First-principles data

1. C₂Br₄S₂ (P2₁/c, monoclinic): HSE06+D3(BJ) me* 1.96 m0
2. Ag₂ZnSiSe₂S₂ (C2, monoclinic): DFT (r2SCAN) me* 0.18 m0
3. Cs2BaMg2S4 (C2/m): TASK me* 0.59 m0
4. Sb₂N₂TeSe (P1̄, triclinic): HSE06+D3(BJ) (remark: doubtful: the cell isn't fully relaxed) me* 0.66 m0
5. Mg₇S₂Se₃Te₂ (R3m, rhombohedral): DFT-PBEsol me* 0.21 m0
6. Na₂CdSnBr₆ (R3, rhombohedral): DFT-PBEsol me* 0.65 m0
7. Na₂LiVS₂Se₂ (P2, monoclinic): hybrid DFT (HSE06) me* 2.21 m0
8. Cd₂In₃GaO₈ (R3̄m, rhombohedral): EV93 me* 0.21 m0